Ca3MgO4 (P4/mmm) by SevenNet-l3i5 (machine-learned potential) => lowest optical phonon at the zone centre (negative if imaginary) -90.36 cm⁻¹
BaAlGe (P-6m2) by vdW-DF2 => lowest optical phonon at the zone centre (negative if imaginary) -74.13 cm⁻¹
rhombohedral Ge2 Ta1 V1 (R-3m) by PET-OMat-S (machine-learned potential) (remark: not the ground state) => lowest optical phonon at the zone centre (negative if imaginary) 116.7 cm⁻¹
MoRu2Al (Fm-3m) by PW91 => lowest optical phonon at the zone centre (negative if imaginary) 148.4 cm⁻¹